- the gas-phase reaction BiH2(NEtMe) → BiH + HNEtMe: ωB97M(2)//PBE0-D3(BJ) (remark: not checked against measurements; spin-orbit coupling is treated only roughly) 298 K reaction enthalpy -18.0 kJ mol⁻¹
- gas-phase reaction TiF4 + H2 → TiHF3 + HF: ωB97M(2)//PBE0-D3(BJ) (remark: not checked against measurements) 298 K reaction enthalpy 190.6 kJ mol⁻¹
- abstraction TaF₅(g) + SiH₃(g) → TaF₄(g) + SiH₃F(g): PW6B95-D3(BJ)//ωB97X-D3(BJ) (remark: the same calculation in ωB97M-V missed its lab check on transition metals' reaction enthalpies; strong spin-orbit coupling is left out) ΔH_r(T = 298 K) -50.1 kJ mol⁻¹
- the gas-phase reaction Hf(CH3O)(MeCp)2(CH3) + SiH3OH → Hf(OSiH3)(CH3O)(MeCp)2 + CH4, second reactant: a molecular model of a lone silanol, in its smallest model; surface modeled: silica: r2SCAN-D4//ωB97X-D3(BJ) (remark: not checked against measurements) ΔH_r(T = 298 K) -185.3 kJ mol⁻¹